When MgLuIn3Tl3 (P-4m2) (-0.5% biaxial strain in the (001) plane) is calculated with PBEsol, the perpendicular strain ε⊥ along the (001) normal is 0.711 %.

We ran PBEsol on tetragonal ordered YSc2.5Ga0.5N4 (P4/mmm) (-2% equibiaxial strain in (001)) and found that its perpendicular strain ε⊥ along the (001) normal is 1.238 %.

We ran PBEsol on tetragonal GaIn2As3 (I-4m2) (-3% equibiaxial strain in (001)) and found that its perpendicular strain ε⊥ along the (001) normal is 3.053 %.

When orthorhombic ordered PbZr0.5Ti0.5O3 (Amm2) (-2.25% equibiaxial strain in (001)) is calculated with PBE, the perpendicular strain ε⊥ along the (001) normal is 8.062 %.

We ran PBE on tetragonal FeCo2CSn (P4/mmm) (-0.75% equibiaxial strain in (001)) and found that its perpendicular strain ε⊥ along the (001) normal is 0.563 %.

When tetragonal SbTe4 (P4/mcc) (-0.75% equibiaxial strain in (001)) is calculated with PBE, the perpendicular strain ε⊥ along the (001) normal is 0.430 %.

When tetragonal HfSrO3 (-1.6% equibiaxial strain in (001)) is calculated with PBE, the perpendicular strain ε⊥ along the (001) normal is 0.859 %.

We ran PBEsol on tetragonal Al2NiCo (P4/mmm) (+3% equibiaxial strain in (001)) and found that its perpendicular strain ε⊥ along the (001) normal is -3.761 %.

We ran PBEsol on tetragonal SnHfPb2O6 (P4/m) (-1.5% equibiaxial strain in (001)) and found that its perpendicular strain ε⊥ along the (001) normal is 1.142 %.

We ran PBE on tetragonal Ni3Co3FeMn (P-4m2) (+2% equibiaxial strain in (001)) and found that its perpendicular strain ε⊥ along the (001) normal is -2.520 %.

We ran PBE on tetragonal MnN (I-4m2) (-1.5% equibiaxial strain in (001)) and found that its perpendicular strain ε⊥ along the (001) normal is 2.057 %.

We ran PBEsol on tetragonal Ni3Pt3GeSi2 (I-4m2) (-0.75% equibiaxial strain in (001)) and found that its perpendicular strain ε⊥ along the (001) normal is 0.888 %.

When tetragonal W2Ta3C5 (I4/mmm) (-0.8% equibiaxial strain in (001)) is calculated with PBE, the perpendicular strain ε⊥ along the (001) normal is 0.321 %.

When CaSn3Se2S2 (P4/mmm) (-2% biaxial strain in the (001) plane) is calculated with PBEsol, the perpendicular strain ε⊥ along the (001) normal is 0.484 %.

When tetragonal Co3Fe13 (P4/mmm) (+3% equibiaxial strain in (001)) is calculated with PBE, the perpendicular strain ε⊥ along the (001) normal is -2.876 %.

When tetragonal CuLaOSe (P4/nmm) (+3% equibiaxial strain in (001)) is calculated with PBEsol, the perpendicular strain ε⊥ along the (001) normal is -3.621 %.

We ran PBEsol on tetragonal Fe2CdO4 (I41/amd) (-1% equibiaxial strain in (001)) and found that its perpendicular strain ε⊥ along the (001) normal is 1.347 %.

We ran PBE+D3(BJ) on tetragonal ScLuO2Br2 (P4mm) (-2.4% equibiaxial strain in (001)) and found that its perpendicular strain ε⊥ along the (001) normal is 2.059 %.

We ran PBE on tetragonal ordered Si2.5Ge1.5C (I-4m2) (+1% equibiaxial strain in (001)) and found that its perpendicular strain ε⊥ along the (001) normal is -0.720 %.

When tetragonal ordered Hf0.5Ti0.5SiO4 (I-4m2) (+1.2% equibiaxial strain in (001)) is calculated with PBE, the perpendicular strain ε⊥ along the (001) normal is -0.763 %.

We ran rev-vdW-DF2 on tetragonal CoFe3Te4 (P-4m2) (-1.5% equibiaxial strain in (001)) and found that its perpendicular strain ε⊥ along the (001) normal is 1.321 %.

When tetragonal ordered Ge0.5Si0.5C (P-4m2) (-2.25% equibiaxial strain in (001)) is calculated with PBE, the perpendicular strain ε⊥ along the (001) normal is 1.473 %.

When tetragonal SnTi2Pb3O9 (P4mm) (+1.5% equibiaxial strain in (001)) is calculated with PBEsol, the perpendicular strain ε⊥ along the (001) normal is -2.735 %.

When tetragonal Ag3Na3O2I2 (P-4m2) (+2% equibiaxial strain in (001)) is calculated with PBEsol, the perpendicular strain ε⊥ along the (001) normal is -1.836 %.